CdSrBaBr6 [#44]; vdW-DF2 (remark: doubtful); hole mass (harmonic mean over directions): 1.076 m_e
Pd2Y2O5 [#84]; SevenNet-0 (machine-learned potential); bulk modulus: 128 GPa
AlGa2P3 [#36]; r2SCAN; lowest optical phonon at the zone centre (negative if imaginary): 87.68 cm⁻¹; mean lattice thermal conductivity at 300 K: 51.17 W/(m K); mean lattice thermal conductivity at 300 K with a single isotope of each element: 52.12 W/(m K)
K2SnWO6 [Fm-3m]; LDA; formation energy: -2.4 eV/atom
PbCo2Fe [#225]; PBEsol+SOC; net magnetic moment: 1.4 μB/atom
BaAlIn3 [I4mm]; PBEsol; bulk modulus: 45 GPa
TiAg3LiSe4 [#215]; SevenNet-0+D3(BJ) (machine-learned potential); formation energy: -0.5 eV/atom
LT-PtTiGe; PBEsol; volume: 17 Å³/atom
KCsSe [#216]; r2SCAN; formation energy: -1.2 eV/atom
HfTa2C2Si [#107], lattice parameters set to Ta2NbC2Si values; r2SCAN+SOC; density of states within about 0.2 eV of the Fermi level: 0.301 states/eV per atom
Cu2STe [P-4m2]; MACE-MPA-0 (machine-learned potential); lowest optical phonon at the zone centre (negative if imaginary): 74.14 cm⁻¹
Al2CuRh [#186]; PBEsol; phonon-limited resistivity at 300 K: 12 μΩ cm
GaAl4InN6 [#8]; PBEsol; hole mass (harmonic mean over directions): 0.645 m_e; shear modulus (Hill average): 103.7 GPa; Young's modulus (Hill average): 262.5 GPa; highest zone-centre vibration of the computed cell: 746.0 cm⁻¹; energy of mixing from InGa5N6 and InAl5N6 in the P31m structure: -3.350 meV/atom; Poisson's ratio (Hill average): 0.266
ordered Mg0.5Cd0.25Zn0.25O [#160]; r2SCAN; volume: 10 Å³/atom
ScZnIn [F-43m]; SevenNet-l3i5 (machine-learned potential); longitudinal speed of sound in a polycrystal: 3.862 km/s; transverse speed of sound in a polycrystal: 1.754 km/s; elastic Debye temperature: 210.1 K
In3AlP2Sb2 [P3m1]; MACE-MPA-0 (machine-learned potential); bulk modulus: 54 GPa
Co6NbHfSc4 [#139]; PBEsol+DMFT; calculated band gap: 0.0 eV
ScIn2BiTe6 [#8]; rVV10 (remark: without LO-TO splitting); highest zone-center phonon frequency: 197 cm-1
AlZr2Hf [#123]; SevenNet-l3i5 (machine-learned potential); shear modulus (Hill average): 29.40 GPa; Young's modulus (Hill average): 80.58 GPa; elastic constant C11: 132.4 GPa; elastic constant C12: 84.32 GPa; elastic constant C13: 90.28 GPa; elastic constant C33: 141.3 GPa
ordered Mg0.25Cd0.5Hg0.25S [#156]; PET-MAD-S 1.6+D3(BJ) (machine-learned potential); bulk modulus: 61 GPa
CdNaRbSe2 [#119]; PBEsol (remark: doubtful); static dielectric constant: 13
Cu3MgB [#38]; HSE06; volume: 13 Å³/atom
ilmenite-type zinc metastannate [#148]; rigid-ion Morse (force field) (remark: without LO-TO splitting); highest zone-center phonon frequency: 756 cm-1
AgZn2AlS4 [I-42m]; LDA; formation energy: -0.9 eV/atom
V4W [R-3m]; PBEsol; elastic constant C33: 280.0 GPa; elastic constant C44: 69.57 GPa; Drude plasma energy (mean over directions): 6.840 eV; Drude plasma energy (in the basal plane): 6.997 eV; Drude plasma energy (along c): 6.514 eV; resistivity times mean free path, ρλ (mean over directions): 4.737 10⁻¹⁶ Ω m²
Cu4PbBaO6 [#12]; PBEsol; bulk modulus: 102 GPa
Hf3TaC4 [Pmmm]; PBEsol; formation energy: -1.0 eV/atom
LaTi2Mn3 [P4/mmm]; PBEsol+U; density of states within about 0.2 eV of the Fermi level: 1.157 states/eV per atom; spin polarisation near the Fermi level: -36.45 %; largest spin moment on one atom: 2.431 μB
TlAgGeH6 [#149]; r2SCAN; density: 5.661 g/cm³; mean distance to the nearest neighbour: 1.839 Å; lattice constant a: 5.078 Å; lattice constant c: 5.135 Å; mean distance from the H site to its first shell of neighbours: 1.718 Å
Mg2CaBN3 [P63/mmc]; SOGGA (remark: without LO-TO splitting); highest zone-center phonon frequency: 1719 cm-1
Pd2PtIn3 [P-3m1]; LDA; calculated band gap: 0.0 eV
zirconium germanate (ZrGeO4) [#119]; rSCAN (remark: doubtful: it includes the strain energy of another functional's geometry); formation energy: -2.7 eV/atom